Simulation summary

Compound & System & Method & Remark & Result \\
\hline
gas-phase reaction Sn(OiPr)4 → SnH(OiPr)3 + Me2CO & - & transition-state theory on ωB97M(2)//PBE0-D3(BJ) & not checked against measurements & log10 of the high-pressure rate constant in s⁻¹ (200 °C) -6.1; log10 of the high-pressure rate constant in s⁻¹ (300 °C) -2.5; log10 of the high-pressure rate constant in s⁻¹ (400 °C) 0.1 \\
gas-phase DI process e⁻ + Co(CO)(NO)(PF3) → 2e⁻ + Co(NO)(PF3)⁺ + CO & - & ωB97M-V//ωB97X-D3(BJ) & not checked against measurements; spin-contaminated & thermochemical threshold energy at 0 K 8.49 eV \\
beta-silicon nitride & complex of P substituting for Si and C substituting for Si, charge 0, C1 symmetry, atom: the defect's P, with 4 N as neighbours & r2SCAN meta-GGA & - & single-atom (Einstein) wavenumber (stiffest axis, with all other atoms held) 769 cm-1; single-atom (Einstein) wavenumber (middle axis, with all other atoms held) 584 cm-1; single-atom (Einstein) wavenumber (softest axis, with all other atoms held) 565 cm-1 \\
amorphous-phase Hf$_{2}$Si$_{2}$O$_{5}$N$_{2}$ & reaction Si-N + NH3 → Si-NH2 + H-N of one molecule with one Si-N bond, at one 1.7 Å bond picked as typical, with the attacked Si bonded to 2 O and 2 N, and the leaving N to 3 Si at angles of 122° and 123° to the bond & r2SCAN+rVV10 & this method missed its lab check on reaction energies; a learned potential made the glass; other bonds change too; the search is unsure in glasses with a metal; the attacked bond doesn't fully break & reaction energy (from the free gas and the empty glass, negative if favourable) 0.83 eV \\